Q: What does revPBE give for a sheet of W3Se5S (+1% biaxial strain in its plane) (remark: doubtful)?
A: The conduction band minimum below the vacuum level is 3.6 eV.

Task: estimate the DFT (PBE) result for a two-dimensional crystal of S2SeSn4Te (remark: doubtful).
Answer: conduction band minimum below the vacuum level 3.3 eV

Task: estimate the WC result for a sheet of SnPt2S6.
Answer: conduction band minimum below the vacuum level 4.5 eV

Q: What does PBEsol+D3(BJ) give for a sheet of AlSe (-0.75% uniaxial strain along a shortest lattice vector)?
A: The conduction band minimum below the vacuum level is 3.5 eV.

Q: What does HSE06 hybrid DFT give for a two-dimensional crystal of BiSb2ScSe2Te4 (remark: doubtful)?
A: The conduction band minimum below the vacuum level is 4.5 eV.

Task: estimate the DFT (PBEsol) result for a two-dimensional crystal of PbS (using the SnS cell parameters) (remark: doubtful).
Answer: conduction band minimum below the vacuum level 2.6 eV

Q: What does HSE06@PBE give for a two-dimensional crystal of InTe?
A: The conduction band minimum below the vacuum level is 3.5 eV.

Q: What does PBE0@PBE give for a two-dimensional crystal of Bi2SeTe2 (under an in-plane biaxial strain of +2.4%)?
A: The conduction band minimum below the vacuum level is 4.5 eV.